First-principles data

cubic silicon carbide (space group F-43m, cubic), primary C recoil, E_PKA = 24.8 eV, one run, T = 0 K, 184 atoms, CN = 4 (Si), initial velocity ≈3° off [110] and 33° off the PKA→bonded neighbor vector, impact parameter b = 0.2 Å to C 3.1 Å ahead
functional: HSE06 on r²SCAN geometries
remark: not checked against measurements
highest potential energy of any trajectory frame, referenced to the ideal crystal: 21.37 eV

alumina, primary Al recoil, corundum phase, site bonded to 6 oxygen atoms, 190-atom box at 0 K, one simulation with 17.2 eV transferred to the atom, knock-on in the [0.05 0.95 -1 -0.04] direction, 38° from head-on with a bonded neighbor, initial line of flight missing the oxygen atom 4.3 Å ahead by 0.8 Å
functional: RPBE on r²SCAN geometries
remark: not checked against measurements
highest potential energy of any trajectory frame, referenced to the ideal crystal: 12.06 eV

Si3N4, recoiling N atom, β-Si3N4 structure, off the threefold axes, bonded to 3 Si, 182-atom cell at 0 K, kicked about 3° off [10-10], 74° from pointing at a bonded neighbour, on a line that passes 0.2 Å from the N atom 4.2 Å ahead, one trajectory after a recoil of 20.6 eV
functional: HSE06 on r²SCAN geometries
remark: not checked against measurements
highest potential energy of any trajectory frame, referenced to the ideal crystal: 17.56 eV

cubic SiGe (space group F-43m, cubic), primary Si recoil, single 9.95 eV recoil event, 4 Ge nearest neighbours, 144-atom supercell at 0 K, initial velocity ~3° from [-1-1-1] and 68° from the vector to one of those neighbours, aimed to miss the Ge atom 4.1 Å ahead by 2.1 Å
functional: r²SCAN
remark: not checked against measurements
highest potential energy of any trajectory frame, referenced to the ideal crystal: 8.63 eV

cubic silicon (space group Fd-3m, cubic), primary Si recoil, single 14.3 eV recoil along [-1 -0.48 0.9] in a 144-atom cell at 0 K, 4-fold Si coordination, launched 16° from the vector to a bonded neighbour, initial line of flight passing 0.7 Å from the Si atom 2.3 Å ahead
functional: HSE06 on r²SCAN geometries
remark: not checked against measurements
highest potential energy of any trajectory frame, referenced to the ideal crystal: 12.71 eV

hafnium oxide, primary O recoil, monoclinic baddeleyite structure, axes a < b < c, β = 99°, bonded to 4 Hf, 192-atom cell at 0 K, kicked along [1 0.07 0.37], 61° from pointing at a bonded neighbour, on a line that passes 0.9 Å from the O atom 2.8 Å ahead, one trajectory after a recoil of 27.1 eV
functional: PBEsol on r²SCAN geometries
remark: not checked against measurements
highest potential energy of any trajectory frame, referenced to the ideal crystal: 19.65 eV

GaAs (space group F-43m), recoiling As atom, bonded to 4 Ga, 144-atom cell at 0 K, kicked along [1 0.08 0.09], 55° from pointing at a bonded neighbour, on a line that passes 1.5 Å from the Ga atom 4.5 Å ahead, one trajectory after a recoil of 14.3 eV
functional: r²SCAN molecular dynamics
potential energy relative to the perfect crystal at 60.51 fs: 9.30 eV
potential energy relative to the perfect crystal at 91.61 fs: 10.63 eV
potential energy relative to the perfect crystal at 136.28 fs: 11.62 eV
potential energy relative to the perfect crystal at 203.78 fs: 11.81 eV
potential energy relative to the perfect crystal at 301.28 fs: 10.08 eV
potential energy relative to the perfect crystal at 451.28 fs: 10.14 eV

AlN (space group P63mc), recoiling Al atom, wurtzite structure, bonded to 4 N, 192-atom cell at 0 K, kicked along [0.78 0.11 -0.89 -1], 52° from pointing at a bonded neighbour, on a line that passes 1.0 Å from the Al atom 4.2 Å ahead, one trajectory after a recoil of 42.8 eV
functional: r²SCAN molecular dynamics
potential energy relative to the perfect crystal at 36.34 fs: 23.12 eV
potential energy relative to the perfect crystal at 55.46 fs: 30.14 eV
potential energy relative to the perfect crystal at 81.83 fs: 29.40 eV
potential energy relative to the perfect crystal at 121.96 fs: 27.44 eV
potential energy relative to the perfect crystal at 181.99 fs: 22.75 eV
potential energy relative to the perfect crystal at 270.5 fs: 20.91 eV

cubic magnesium oxide (space group Fm-3m, cubic), primary Mg recoil, single 61.6 eV recoil along [0.39 -0.47 -1] in a 184-atom cell at 0 K, 6-fold O coordination, launched 32° from the vector to a bonded neighbour, initial line of flight passing 1.1 Å from the O atom 1.8 Å ahead
functional: r²SCAN molecular dynamics
potential energy relative to the perfect crystal at 33.99 fs: 37.14 eV
potential energy relative to the perfect crystal at 50.71 fs: 39.79 eV
potential energy relative to the perfect crystal at 78.89 fs: 40.02 eV
potential energy relative to the perfect crystal at 114.62 fs: 36.78 eV
potential energy relative to the perfect crystal at 173.06 fs: 32.22 eV
potential energy relative to the perfect crystal at 256.71 fs: 24.53 eV

silica, primary O recoil, α-quartz type, 2-fold Si coordination, 180 atoms per supercell, 0 K, a single 39.1 eV knock-on event about 3° off [11-20], at 22° to the vector to a bonded atom, aimed 0.3 Å wide of the O atom 4.9 Å downrange
functional: r²SCAN
remark: not checked against measurements
highest potential energy of any trajectory frame, referenced to the ideal crystal: 28.03 eV

cubic germanium (space group Fd-3m, cubic), primary Ge recoil, single 11.9 eV recoil event, 4 Ge nearest neighbours, 144-atom supercell at 0 K, initial velocity ~3° from [111] and 3° from the vector to one of those neighbours, aimed to miss the Ge atom 2.5 Å ahead by 0.1 Å
functional: r²SCAN
remark: not checked against measurements
highest potential energy of any trajectory frame, referenced to the ideal crystal: 9.36 eV